Calculated properties

(100)-oriented O5TaV surface (space group P4/n), 13.6 Å thick film
functional: PBEsol
valence band maximum below the vacuum level: 7.39 eV

YScCu (space group P4/nmm), (100) surface, 11.1 Å film
functional: PBEsol
workfunction: 3.08 eV

CaZrO3 (space group R-3), N substituting for O, 1 in 18
functional: B1WC
calculated max. energy gap near E_F: 3.097 eV
calculated HOMO-LUMO energy gap ΔE_HL: 2.160 eV
total magnetization of the cell: 1 μB
largest on-site spin moment: 0.536 μB

Al4Co5Cr (space group P4/mmm)
functional: PBEsol
atomic volume: 11.2 Å³/atom

(100)-oriented Au2IrZn5 surface (space group I4/mmm), 6.0 Å thick film
functional: PBEsol
remark: doubtful: the cells may differ in a second way, such as a distortion that only some of them made, so their differences needn't come from the stated change
workfunction: 4.66 eV

AlAsCa2Ge (space group P21/m)
functional: r2SCAN+rVV10
atomic volume: 24.3 Å³/atom

Co2NiCu3 (space group P3m1), Fe substituting for Cu (site 1 of 6), 5.56% Fe
functional: r2SCAN+rVV10
D(E) averaged from about 0.4 eV below to about 0.4 eV above E_F: 0.695 states/eV per atom
DOS spin polarization near E_F: -55.87 %
total magnetization of the cell: 28.13 μB
largest on-site spin moment: 3.043 μB

tin(IV) oxide, 2D form
functional: LDA
valence band maximum below the vacuum level: 8.66 eV

(100)-oriented BaLaNO surface (space group Pca21), 11.1 Å thick film
functional: vdW-DF-cx
conduction band minimum below the vacuum level: 0.54 eV

Hf2MnRh (space group P4/mmm), (110) surface, 11.2 Å film
functional: PBEsol
D(E) averaged from about 0.2 eV below to about 0.2 eV above E_F: 0.688 states/eV per atom
DOS spin polarization near E_F: -47.41 %
largest on-site spin moment: 2.170 μB

ZnCdO4 (space group P21/c)
functional: HSE06
calculated band gap: 3.75 eV

PdBiS (space group P213), neutral Pd vacancy, 24-atom cell
functional: optB88-vdW
D(E) averaged from about 0.4 eV below to about 0.4 eV above E_F: 0.366 states/eV per atom